Simulation summary

When the gas-phase dissociative electron attachment e⁻ + RuFCl3 → RuCl3⁻ + F is calculated with ωB97M-V//ωB97X-D3(BJ) (remark: not checked against measurements; a ground state's spin is unsure), the thermochemical threshold at 0 K is -0.63 eV.
We ran ωB97M-V//ωB97X-D3(BJ) on the gas-phase dissociative ionization e⁻ + SiEtCl3 → SiEtCl2 + Cl⁺ + 2 e⁻ (remark: not checked against measurements) and found that its thermochemical threshold at 0 K is 17.87 eV.
When the gas-phase dissociative electron attachment e⁻ + MoF(OH) → MoF⁻ + OH is calculated with ωB97M-V//ωB97X-D3(BJ) (remark: not checked against measurements; a ground state's spin is unsure), the thermochemical threshold at 0 K is 3.29 eV.
When the reaction SiHF2Cl(g) + e⁻ → SiHF2(g) + Cl⁻(g) is calculated with CCSD(T)//ωB97X-D3(BJ) (remark: not checked against measurements), the thermochemical threshold at 0 K is 1.50 eV.
When the gas-phase dissociative ionization e⁻ + MnBr3 → MnBr2⁺ + Br + 2 e⁻ is calculated with ωB97M-V//ωB97X-D3(BJ) (remark: not checked against measurements; spin-contaminated), the thermochemical threshold at 0 K is 11.27 eV.
We ran PBE0-D3(BJ)//ωB97X-D3(BJ) on the gas-phase DEA channel Ni(CO)2(OH2) + e⁻ → Ni(CO)2⁻ + H2O (remark: not checked against measurements; the double hybrid and the other functionals disagree) and found that its thermochemical threshold at 0 K is -0.17 eV.
When the gas-phase dissociative electron attachment e⁻ + PH2(OtBu) → PH2⁻ + OtBu is calculated with PBE0-D3(BJ)//ωB97X-D3(BJ) (remark: not checked against measurements), the thermochemical threshold at 0 K is 2.04 eV.
When the gas-phase ion-pair formation e⁻ + GaEt2 → GaEt⁺ + C2H5⁻ + e⁻ is calculated with r²SCAN-D4//ωB97X-D3(BJ) (remark: not checked against measurements), the thermochemical threshold at 0 K is 8.94 eV.
We ran ωB97M-V//ωB97X-D3(BJ) on the gas-phase dissociative ionization e⁻ + GaEtCl2 → GaCl2 + C2H5⁺ + 2 e⁻ (remark: not checked against measurements) and found that its thermochemical threshold at 0 K is 11.02 eV.
We ran ωB97M-V//ωB97X-D3(BJ) on the gas-phase electron-impact dissociative ionization SnHCl2 + e⁻ → H⁺ + SnCl2 + 2e⁻ (remark: not checked against measurements) and found that its thermochemical threshold at 0 K is 14.50 eV.
When the gas-phase dissociative electron attachment e⁻ + RhCp(CO)(PMe3) → Rh(CO)(PMe3) + Cp⁻ is calculated with r²SCAN-D4//ωB97X-D3(BJ) (remark: not checked against measurements), the thermochemical threshold at 0 K is 2.14 eV.
We ran ωB97M-V//ωB97X-D3(BJ) on the gas-phase ion-pair formation e⁻ + Hf(NMe2)(OEt) → Hf(OEt)⁺ + NMe2⁻ + e⁻ (remark: not checked against measurements) and found that its thermochemical threshold at 0 K is 9.37 eV.
When electron attachment to an isolated AsH(OH) molecule with dissociation into neutral AsH and the OH⁻ anion is calculated with B2GP-PLYP-D3(BJ)//ωB97X-D3(BJ) (remark: not checked against measurements), the thermochemical threshold at 0 K is 1.51 eV.
When the gas-phase dissociative ionization e⁻ + WCl5(NHMe2) → WCl4(NHMe2)⁺ + Cl + 2 e⁻ is calculated with PBE0-D3(BJ)//ωB97X-D3(BJ) (remark: not checked against measurements), the thermochemical threshold at 0 K is 10.11 eV.
We ran PBE0-D3(BJ)//ωB97X-D3(BJ) on the gas-phase ion-pair formation e⁻ + IrCp(CO)(PH3) → Ir(CO)(PH3)⁺ + Cp⁻ + e⁻ (remark: not checked against measurements) and found that its thermochemical threshold at 0 K is 9.76 eV.
When the gas-phase ion-pair formation e⁻ + WOF4(AsH3) → WOF3(AsH3)⁺ + F⁻ + e⁻ is calculated with ωB97M-V//ωB97X-D3(BJ) (remark: not checked against measurements), the thermochemical threshold at 0 K is 9.34 eV.
We ran r²SCAN-D4//ωB97X-D3(BJ) on the gas-phase dipolar dissociation e⁻ + FeH(CO)2 → FeH(CO)⁻ + CO⁺ + e⁻ (remark: not checked against measurements; a ground state's spin is unsure) and found that its thermochemical threshold at 0 K is 13.90 eV.
We ran r²SCAN-D4//ωB97X-D3(BJ) on the gas-phase dissociative electron attachment e⁻ + Hthd → (CH3)2CC(OH)CHC(O)C(CH3)3 + CH3⁻ (parent molecule: 2,2,6,6-tetramethyl-3,5-heptanedione (enol)) (remark: not checked against measurements) and found that its thermochemical threshold at 0 K is 2.84 eV.
We ran B2GP-PLYP-D3(BJ)//ωB97X-D3(BJ) on the gas-phase dissociative electron attachment e⁻ + Rh(hfac)(C2H4) → Rh(hfac)⁻ + C2H4 (hfac: hexafluoroacetylacetonato) (remark: not checked against measurements) and found that its thermochemical threshold at 0 K is 0.50 eV.
When the SiOI⁺ + I + 2e⁻ channel in electron ionization of gaseous SiOI2 is calculated with ωB97M-V//ωB97X-D3(BJ) (remark: not checked against measurements), the thermochemical threshold at 0 K is 11.33 eV.
When the gas-phase dissociative ionization e⁻ + GeH2(iBu) → GeH2⁺ (as loosely held pieces) + iBu + 2 e⁻ is calculated with PBE0-D3(BJ)//ωB97X-D3(BJ) (remark: not checked against measurements), the thermochemical threshold at 0 K is 10.91 eV.
When the reaction TiHF3(g) + e⁻ → TiF3⁻(g) + H(g) is calculated with r²SCAN-D4//ωB97X-D3(BJ) (remark: not checked against measurements), the thermochemical threshold at 0 K is 1.66 eV.
We ran B2GP-PLYP-D3(BJ)//ωB97X-D3(BJ) on the gas-phase dissociative ionization e⁻ + TaCl4(NHMe) → TaCl4⁺ + NHMe + 2 e⁻ (remark: not checked against measurements) and found that its thermochemical threshold at 0 K is 10.63 eV.
We ran ωB97M-V//ωB97X-D3(BJ) on the gas-phase dissociative electron attachment e⁻ + GeMe3(OPh) → GeMe2(OPh)⁻ + CH3 (remark: not checked against measurements) and found that its thermochemical threshold at 0 K is 1.40 eV.
We ran B2GP-PLYP-D3(BJ)//ωB97X-D3(BJ) on the gas-phase ion-pair formation e⁻ + HfCl3(OMe) → HfCl3⁻ + OCH3⁺ (rearranged) + e⁻ (remark: not checked against measurements) and found that its thermochemical threshold at 0 K is 11.32 eV.
When the reaction AsHBr2(g) + e⁻ → AsBr2⁻(g) + H(g) is calculated with ωB97M-V//ωB97X-D3(BJ) (remark: not checked against measurements; a ground state's spin is unsure), the thermochemical threshold at 0 K is 0.82 eV.
When the gas-phase dissociative electron attachment e⁻ + AsH2(SH) → AsH2 + SH⁻ is calculated with ωB97M-V//ωB97X-D3(BJ) (remark: not checked against measurements), the thermochemical threshold at 0 K is 0.28 eV.
When the gas-phase dipolar dissociation e⁻ + Ru(C6H6)(C4H6) → Ru(C4H6)⁻ + C6H6⁺ + e⁻ (ligand: butadiene) is calculated with PBE0-D3(BJ)//ωB97X-D3(BJ) (remark: not checked against measurements), the thermochemical threshold at 0 K is 11.66 eV.
When the gas-phase electron-impact dissociative ionization RuF3(NH2) + e⁻ → F⁺ + RuF2(NH2) + 2e⁻ is calculated with B2GP-PLYP-D3(BJ)//ωB97X-D3(BJ) (remark: not checked against measurements; a ground state's spin is unsure), the thermochemical threshold at 0 K is 20.78 eV.
We ran CCSD(T)//ωB97X-D3(BJ) on the reaction SnF3Cl(g) + e⁻ → SnF2Cl⁻(g) + F(g) (remark: not checked against measurements) and found that its thermochemical threshold at 0 K is 0.54 eV.
When the gas-phase dissociative ionization e⁻ + Pt(CO)2 → Pt(CO)⁺ + CO + 2 e⁻ is calculated with B2GP-PLYP-D3(BJ)//ωB97X-D3(BJ) (remark: not checked against measurements), the thermochemical threshold at 0 K is 11.49 eV.
We ran B2GP-PLYP-D3(BJ)//ωB97X-D3(BJ) on the gas-phase dissociative electron attachment e⁻ + SnCl2(NEtMe) → SnCl2⁻ + NEtMe (remark: not checked against measurements) and found that its thermochemical threshold at 0 K is -0.50 eV.